{"formula": "Be3WN4", "sg": "#31", "xc": "r²SCAN", "volume [Å3/atom]": 8.9}